Simulation summary

Q: What does DFT (r2SCAN) give for a neutral vacant Zr site in Zr2CS MAX phase (vs. pure elements, 32 atoms/cell)?
A: The defect formation enthalpy ΔH_f is 4.56 eV.

Task: estimate the DFT (PBEsol) result for a neutral Ti-on-Zr antisite defect in TiZrBa2O6 (#225) (vs. pure elements, 40 atoms/cell).
Answer: defect formation enthalpy ΔH_f 0.89 eV

Q: What does DFT (LDA) give for a neutral vacant Ba site in SnTiBa2O6 (#225) (vs. pure elements, 30 atoms/cell)?
A: The defect formation enthalpy ΔH_f is 9.74 eV.

Q: What does optB88-vdW give for a neutral Ta-on-Nb antisite in TaNbC (C2/m) (under +1.5% of biaxial strain in the (11-20) plane, 24-atom cell, from the pure elements) (remark: doubtful: it includes the strain energy of another functional's geometry)?
A: The defect formation enthalpy ΔH_f is -0.17 eV.

Q: What does DFT (PBEsol) give for a neutral W-on-Mo antisite defect in a sheet of Mo2WS6 (vs. pure elements, 36 atoms/cell)?
A: The defect formation enthalpy ΔH_f is 0.18 eV.

Q: What does PET-OMat-S+D3(BJ) (machine-learned potential) give for a neutral vacant Se site in a sheet of Ga2SeS (vs. pure elements, 36 atoms/cell)?
A: The defect formation enthalpy ΔH_f is 2.30 eV.

Task: estimate the DFT (r2SCAN) result for a neutral vacant O site (site 2 of 5) in SiO2 (#5) (36-atom cell, O-rich growth conditions).
Answer: defect formation enthalpy ΔH_f 5.91 eV

Task: estimate the DFT (PBE) result for a neutral As vacancy (site 1 of 3) in Al5PSbAs3 (P1) (30-atom cell, from the pure elements) (remark: doubtful: it includes the strain energy of another functional's geometry).
Answer: defect formation enthalpy ΔH_f 3.56 eV